Calculated properties

Al-Nb co-doped m-ZrO2 (P21/c), 12.5 cat% Al and 12.5 cat% Nb, fully relaxed Zr24Al4Nb4O64 supercell, one special quasi-random structure by r2SCAN+rVV10 → mean Born dynamical charge of Al 3.45 e, mean Born dynamical charge of Zr 5.30 e, mean Born dynamical charge of Nb 6.16 e, mean Born dynamical charge of O -2.59 e
single-layer MoS2 with an amorphous Al2O3 overlayer, O atom (bonded to 1 H at 0.95 Å and 1 Al at 1.72 Å with an angle of 125°; 0.9 Å into the amorphous Al2O3 from the interface) in a stack by r2SCAN ΔSCF on HSE06+D3(BJ) geometries (remark: atoms' shifts narrowly missed their lab check; one small model of the interface) → O 1s core-level shift with respect to the mean binding energy in the a-Al2O3 interior 0.75 eV
substitutional H on the N site at the 180° domain wall lying in the (11-20) plane of wurtzite AlN, armchair inversion domain boundary, defect charge state +2, one defect per 107 Å² of wall area, wall kept planar as it moves by r2SCAN+rVV10 (remark: not checked against measurements; uncorrected for its images' field, which can attract the wall) → energy barrier for the domain wall to step through the defect in the easier direction 1.727 eV, activation energy of the single wall step that crosses the defect, taken in the harder direction 1.727 eV, ΔE_barrier for the DW to pass the defect, overall, easier direction 2.443 eV, ΔE_barrier for the DW to pass the defect, overall, harder direction 2.443 eV
amorphous In-Ga-Zn-O (In:Ga:Zn = 1:2:1), O atom (bonded to 2 Ga and 1 Zn; 3.51 Å from the defect) at interstitial H (charge -1; as H on metal; nearest metals Ga at 1.6 Å, Zn at 2.1 Å, Ga at 2.7 Å, Ga at 3.1 Å and Ga at 3.2 Å) by r²SCAN (remark: such values missed their lab check; a learned potential made the glass; usually not the lowest form at this charge; includes a lasting rearrangement of the glass) → electric quadrupole coupling constant C_Q of the O-17 nucleus 5.79 MHz, asymmetry ηQ of the quadrupole coupling tensor 0.63
zinc-blende indium arsenide in No. 216, rhodium incorporated on the indium sublattice by r2SCAN+rVV10 (remark: this charge state isn't settled) → shortest Rh–As bond length, q = +2 2.39 angstrom, Rh dopant offset from the lattice site at q = +2 0.08 angstrom, shortest Rh–As bond length, q = 0 2.38 angstrom, Rh dopant offset from the lattice site at q = 0 0.16 angstrom
tungsten disilicide (WSi2) in No. 139, copper incorporated on the tungsten sublattice, Δμi ≤ 0 and vacancy E_f ≥ 0 as the only bounds on the rich limits, no limits from other compounds by optB86b-vdW on r2SCAN geometries (remark: not checked against measurements; may not be converged with the cell's size) → Cu impurity formation energy in the W-rich limit, referenced to bulk Cu 2.79 eV, Cu impurity formation energy in the Si-rich limit, referenced to bulk Cu 1.87 eV
amorphous InGaZnO4 of low density (5.24 g/cm³), Zn atom (bonded to 4 O; 3.14 Å from the defect) at an O vacancy holding one H (charge -1; as H on metal; the missing O was bonded to 2 In and 2 Zn; nearest metals In at 1.7 Å, Zn at 1.8 Å, In at 2.1 Å, Zn at 2.3 Å and Ga at 3.4 Å) by r²SCAN (remark: such values missed their lab check; a learned potential made the glass; it may ionize in a larger cell; metals trap two of the electrons, and in HSE06 such forms are almost never as stable as charge +1) → C_Q (e²qQ/h) of ⁶⁷Zn -23.8 MHz, asymmetry ηQ of the quadrupole coupling tensor 0.26
free-standing α-Al2O3(11-20) slab (corundum, R-3c) with 6 cation layers, each surface loses 1 O per 36 Å² cell and gains 2 F per O lost, hkl referred to a 4.8 × 4.8 × 13.0 Å cell by r2SCAN+rVV10 (remark: the same calculation in HSE06 missed its lab check; the k-mesh can miss a band edge) → mean bulk-based ionization potential (IP) of the top and bottom surfaces 8.60 eV
amorphous In-Ga-Zn-O (In:Ga:Zn = 1:1:4), Zn atom (neighbours O at 1.91, 1.93, 2.06, 2.24 and 2.25 Å; nearest metal Ga at 2.87 Å; 2.76 Å from the defect) at interstitial H (charge +1; as a hydroxyl; nearest metals Zn at 2.3 Å, Ga at 2.4 Å, Ga at 2.7 Å, Zn at 2.8 Å and Zn at 3.2 Å) by r2SCAN ΔSCF (remark: not checked against measurements; a learned potential made the glass; includes a lasting rearrangement of the glass; without the cell's charged background, about 0.2 eV higher per unit of positive charge) → core-electron binding energy shift ΔCEBE of Zn 2p from the Zn mean in the defect-free film 0.06 eV
a shorted capacitor of tetragonal (P4mm) PbTiO3 (001) between Pd(001) electrodes, 17 cation planes thick, ending in TiO2, fcc Pd strained to fit the film, abrupt single-domain model by r2SCAN+rVV10 (remark: not checked against measurements; carriers spilled into the film in r2SCAN+rVV10, so barriers and fields reflect a pinned band edge, not the interface) → Ez in the film (+z along the out-of-plane polarization) -3.3 MV/cm
alpha-quartz silica in No. 154, hydrogen at an interstitial site paired with arsenic incorporated on the silicon sublattice, spin-polarized, total moment 0 μB at charge state +2 and 1 μB at charge state +1 by HSE (remark: it has rearranged away from the named sites; one charge is never the lowest (negative U); the pair isn't bound at some charges) → mass-weighted displacement ΔQ between charge states +2 and +1 5.49 amu^½ Å, largest atomic displacement between the +2 and +1 charge states 0.81 angstrom
gas-phase dissociative electron attachment e⁻ + Sn(OMe)4 → Sn(OMe)3 + OCH3⁻ by PBE0-D3(BJ)//ωB97X-D3(BJ) (remark: not checked against measurements) → 0 K thermochemical limit for the reaction 1.46 eV
Rh2Sb in Pnma, r2SCAN structure, axes b < a < c by LAK → ballistic-limit conductance per cross-sectional area, current crossing the (111) plane 0.358 ×10¹⁵ S/m²
gas-phase reaction Si(CH3)2(N(CH3)2)2 + Si(OH)(NH2)3 → Si(CH3)2(N(CH3)2)(OSi(NH2)3) + HN(CH3)2, second reactant: a molecular model of a silanol on nitride; surface modeled: silicon nitride by ωB97M-V//ωB97X-D3(BJ) (remark: not checked against measurements; part of the path wasn't followed, so the barrier may be higher) → Δ‡H at 298 K (singlet PES, referenced to separated reactants) 52.3 kJ/mol
Si(100)-p(2×2) (clean, buckled dimers), band of the antisymmetric C-H stretch of CH3 bonded to C (mixed with the antisymmetric C-H stretch of CH3 bonded to N; 8 modes per cell) at the reacting site after the step Hf(NEtMe)4 → Hf(NEtMe)3* + NEtMe*, supercell cross-section 1.2 nm² by r2SCAN+rVV10 (remark: not checked against measurements; this method's intensities are noisy on Si and Ge, and weak ones by twofold or more; the product may have lower forms) → IR intensity per cell with the field normal to the surface 33 km/mol
gas-phase reaction CH3C(NH)NH2 → NH2CNH + CH3 by ωB97M-V//PBE0-D3(BJ) (remark: not checked against measurements) → ΔH_298K of reaction 380.7 kJ/mol
scission of SiCl4* into SiCl3* and Cl* on the (100) face of the δ phase of Ni2Si terminated by Ni (axes b < a < c) by rev-vdW-DF2 (remark: the saddle is mainly another motion than the bond's breaking) → d(Si–Cl) at the transition state for the bond being cleaved 2.08 angstrom, rigid-slab imaginary frequency at the first-order saddle point, given as a positive number 87 cm^-1, net Bader charge of the adsorbate at the transition state -0.12 e, ZPE(TS) − ZPE(reactant state) -0.02 eV
gas-phase reaction Ir(acac)(cod) → Ir(cod) + acac, acac: acetylacetonate, cod: 1,5-cyclooctadiene by optB88-vdW//PBE0-D3(BJ) (remark: not checked against measurements) → ΔH_298K of reaction 475.5 kJ/mol
Σ41 (540)[001] symmetric tilt grain boundary in fcc Al by RPBE (remark: the same calculation in r2SCAN missed its lab check) → grain boundary energy per unit area 0.353 J m-2
the gas-phase abstraction MoO2I2 + CH3 → MoO2I + CH3I by PBE0-D3(BJ)//ωB97X-D3(BJ) (remark: the same calculation in ωB97M-V missed its lab check on transition metals' reaction enthalpies) → 298 K reaction enthalpy 48.3 kJ/mol
Mg/Si co-doped zinc-blende AlN (8.33% Mg and 8.33% Si, as fractions of cation sites), fully relaxed Al40Mg4Si4N48 supercell, one special quasi-random structure by r2SCAN+rVV10 (remark: the same calculation in HSE06 missed its lab check) → calculated band gap (counting any defect levels) 2.95 eV
gas-phase dissociative electron attachment e⁻ + EtCpH → EtCp⁻ + H, parent molecule: 1-ethylcyclopentadiene by r2SCAN-D4//ωB97X-D3(BJ) (remark: not checked against measurements) → 0 K thermochemical limit for the reaction 1.63 eV
Mo3Al8 in No. 12 by r2SCAN with spin–orbit coupling (remark: not checked against measurements; it has a gap in HSE06, so may be no metal) → ballistic-limit conductance per cross-sectional area, current crossing the (111) plane 0.0144 ×10¹⁵ S/m², orientation-averaged ballistic conductance per unit area 0.0165 ×10¹⁵ S/m²
titanium nitride (TiN) in No. 225, constant hydrostatic P = 8 GPa, tension ∥ [111], other σij relaxed, σ and ε referenced to the state under P alone by r²SCAN (remark: past the first instability in r2SCAN) → deformation enthalpy at 20% elongation 476.5 meV/atom, deformation enthalpy at 22.5% elongation 591.4 meV/atom, deformation enthalpy at 25% elongation 715.5 meV/atom, deformation enthalpy at 27.5% elongation 847.9 meV/atom, deformation enthalpy at 30% elongation 987.8 meV/atom, deformation enthalpy at 32.5% elongation 1134.1 meV/atom